crystal	system	method	remark	result
tetragonal strontium titanium trioxide	Tc substitutional on Ti (TcTi), charge +2, spin 1/2, about C1 symmetry, nucleus: O with 1 Tc at 1.87 Å, 1 Ti at 2.13 Å and 2 Sr at 2.73 to 2.75 Å, 1.87 Å from the atom with the most spin	r2SCAN on HSE06 geometries	some of the distortion may be the host's own; the sign means little, as η is near 1	quadrupole coupling eQVzz/h of ¹⁷O 2.74 MHz
the aqueous cleavage of the Ti-O bond of Ti(OH)F2-OTi(OH)3 (a cluster model of TiO2) by H3PO4	3 further explicit waters, etchant at 1 mol/L, a second alternative to the lowest path found, a path on which the metal first binds the new group	PBE0-D3(BJ)/SMD//B3LYP-D4	this method missed its lab check; the metal has fewer neighbors than in many solids, so may react far more easily than its film; the metal may hold too few waters; ωB97M-V's barriers on metals are below measured ones; forms with a further bridge, which can be much lower, were left out	Gibbs energy barrier at 25 °C (largest rise from the reactants or any minimum reached first) 68.1 kJ/mol
an interstitial O2 molecule in amorphous Ga-Zn oxide (Ga:Zn = 2:1)	at a site beside a void where it rests at charge 0 as a triplet O2 molecule, with O bonded to no metal, and O bonded to no metal	DFT-r2SCAN	a learned potential made the glass; not checked against measurements, and a related check on crystals missed; one site in one model	transition level below conduction band (0/-2) 0.82 eV; transition level below conduction band (-1/-2) 1.04 eV
amorphous Ga-Zn oxide (Ga:Zn = 1:1)	mean spectrum of 8 random O atoms, defect-free, quenched sample 1, 1 eV broadening, energy scale calibrated to ZnO's measured peak	r2SCAN with half a core hole	not checked against measurements; a learned potential made the glass	peak cross-section of the O K-edge absorption (the only peak) 1.07 Mb